| compound | space group | functional | result |
|---|---|---|---|
| MgCd5S3Se3 | Pm | DFT (PBEsol) | mean electron effective mass 0.11 m_e |
| Al₃AsPSb | Cm | SevenNet-0 (machine-learned potential) | lowest optical phonon at the zone centre (negative if imaginary) 81.29 cm⁻¹ |